Formula; Space group; Method; Result
CdBa2B6O12; R-3; r²SCAN; "m_e* (∥ ab) 0.65 m_0; electron effective mass along the c axis 0.45 m_0"
Sc4Ni5Zn; P4/mmm; r²SCAN; N(E_F) 0.56 per eV per atom